hexagonal tantalum(III) nitride (P6̄2m), vacancy-mediated Ni diffusion, occupying the Ta lattice site, associated with a missing Ta atom
functional: HSE06 on r2SCAN geometries
remark: not checked against measurements; a hybrid on so coarse a k-mesh is unreliable in a metal; activation energies built on it missed their lab check
migration barrier (along [001]): 3.61 eV

β-gallium sesquioxide, Ca-N pair (Ca_Ga–N_O), charge +3, spin 1/2, on the O site with 3 Ga at a mean 1.91 Å and the Ga site with 6 O at a mean 2.00 Å, about C1 symmetry, nucleus: Ga with 4 O at 1.78 to 2.02 Å, 2.76 Å from the atom with the most spin
functional: PBEsol on HSE06 geometries
quadrupole coupling eQVzz/h of ⁶⁹Ga: 57.0 MHz
net spin on the atom (in its Voronoi cell): 0.012 electrons

pristine bixbyite-type In₂O₃(111), surface In atom (bonded to 5 O, and to N of the adsorbate; 0.9 Å below the adsorbate-free surface's top heavy atom; one of 2 alike) beside intact adsorbed Hf(NEtMe)4, surface coverage 0.56 nm⁻²
functional: HSE06 ΔSCF on r2SCAN+rVV10 geometries
remark: its lab check passed, but had no case like this
core-level In 3d5/2 binding-energy shift (relative to the substrate's own line): 0.10 eV

Y₂O₃ in non-crystalline form, reaction Y-O + HBr → Y-Br + H-O of one molecule with one Y-O bond, one representative bond of length 2.45 Å between the attacked Y (bound to 7 O) and the departing O (bound to 4 Y, at 88°, 91° and 141° to the bond)
functional: rev-vdW-DF2 on r2SCAN+rVV10 geometries
remark: the same calculation in r2SCAN+rVV10 missed its lab check on reaction energies; a learned potential made the glass; other bonds change too; the search is unsure in glasses with a metal; the molecule falls apart with no barrier; the attacked bond doesn't fully break
reaction energy (from the free gas and the empty glass, negative if favourable): -0.52 eV

wet-etch step in which aqueous HF₂⁻ breaks the Si-H bond of the silicon model cluster SiH(SiH₃)(OH)-H, 3 extra explicit H2O, [etchant] = 1 M, associative pathway
functional: r2SCAN-D4/SMD//B3LYP-D4
remark: this method missed its lab check; the change with temperature is unreliable
log10 of the Eyring rate per bond in s⁻¹ (80 °C, 1 mol/L of etchant): 4.2

Ir(cod)Cp adsorbed on Ir(211) precovered with 7.7 O per nm², 1.82 nm² cell, cod: 1,5-cyclooctadiene
functional: rev-vdW-DF2
shortest bond from adsorbate C to surface Ir: 2.26 Å
longest Ir-C bond length within the adsorbate: 2.40 Å
longest C-C bond length within the adsorbate: 1.54 Å

layered hexagonal (held flat) AlN with Zn on 16.7% of the cation sites and Ti on 16.7% of the cation sites, clamped to the wurtzite phase's (0001) plane at -1% biaxial strain, one quasi-random Al32Zn8Ti8N48 cell
functional: LDA
remark: not checked against measurements
energy relative to the wurtzite film: 371.4 meV per formula unit

Aurivillius-phase strontium bismuth tantalum oxide (Cmc2₁), C on the Ta site
functional: HSE06
distance from the C atom to its nearest neighbour, O (charge +3): 1.27 Å
displacement of the C atom from the lattice site (charge +3): 1.21 Å
distance from the C atom to its nearest neighbour, O (charge -1): 1.25 Å
displacement of the C atom from the lattice site (charge -1): 1.25 Å